The (10-11) surface of C in R-3 (3.9 Å film, hydrogen-capped) was studied in r2SCAN, where its valence band maximum below the vacuum level equals 4.79 eV. Within PBEsol, a (111) film of YIn3 (about 11 Å thick, with Pb for the outermost In) is found to have a computed E_gap of 0.00 eV. Within r2SCAN, a Bi_Si center (site 4 of 5) in Si5C3 in Pm (1 in every 20 substituted) is found to have a density of states within about 0.4 eV of the Fermi energy of 0.161 states/eV per atom. TiVGe2 (100) in Imm2 (9.5 Å thick film) was studied in PBE (remark: doubtful: it includes the strain energy of another functional's geometry), where its E_surf equals 1.54 J m-2. Ba2PtH6 (110) in Cmce (5.4 Å thick film) was studied in r2SCAN (remark: doubtful: it includes the strain energy of another functional's geometry), where its E_surf equals 0.54 J m-2. Within LDA, PbBrI in P3m1 is found to have a cell volume per atom of 35.7 Å3/atom. CdPbO2 (010) in P21/m (4.0 Å thick film) was studied in MACE-MPA-0 (machine-learned potential), where its E_surf equals 0.39 J m-2. B2NP (11-20) in R3m (4.3 Å thick film) was studied in PET-OMAD-S (machine-learned potential), where its E_surf equals 1.14 J m-2. Within PBEsol, anatase HfO2 (001) (13.1 Å thick film) is found to have a computed E_gap of 3.62 eV. Experimentally, HfO2 (phase not stated) has a band gap of 6.0 eV (gate oxide). Within MACE-MPA-0 (machine-learned potential), Mg4SnPbP4 in I-42m is found to have a cell volume per atom of 21.8 Å3/atom. The (100) surface of Ga2S2Se in Imm2 (7.5 Å film) was studied in PBE, where its nearest-neighbor distance averaged over all atoms equals 2.284 Å, its slab thickness between the outermost nuclei equals 7.672 Å and its shortest interatomic distance equals 2.233 Å. Within LAK, GaAlAs2 in Cm is found to have a computed widest gap in the density of states around EF of 1.688 eV and a computed energy gap between occupied and unoccupied states of 1.688 eV.